formula	symmetry	method	E$_{form}$ [eV per atom]	experiment
Ba$_{3}$Zr$_{2}$S$_{7}$	#62	r²SCAN+rVV10	-2.21	-
Tl$_{2}$CaTe$_{2}$	#166	optB86b-vdW	-0.81	-
Sr$_{8}$Bi$_{3}$SbTe$_{2}$	#5	r²SCAN+rVV10	-1.43	-
Ca$_{4}$GeSi	#11	r²SCAN	-0.63	-
W(AsO$_{3}$)(AsO$_{4}$)	#5	r²SCAN+U	-1.60	-
Na$_{4}$In$_{2}$Te$_{3}$	#166	r²SCAN+rVV10	-0.78	-
TlBa2TaO6	Fm-3m	r²SCAN	-2.68	-
Au$_{3}$SbS$_{3}$	#161	r²SCAN	-0.18	-
La$_{4}$Gd$_{12}$Al$_{16}$O$_{47}$	#6	r²SCAN	-3.54	-
CsCuTiSeS$_{2}$	#36	r²SCAN+rVV10	-1.25	-
Cs2NaAsO3	P213	r²SCAN+rVV10	-1.70	-
SiO$_{2}$	#19	r²SCAN	-3.01	SiO2 (phase not stated): formation enthalpy = -910.9 kJ/mol (298.15 K, solid)